First-principles data

formula	symmetry	method	remark	formation energy [eV/atom]
Zr6AuSn	Pm-3	AM05	-	-0.42
NiO₆SSr₂	I4/m	r²SCAN+rVV10	doubtful: it includes the strain energy of another functional's geometry	-2.06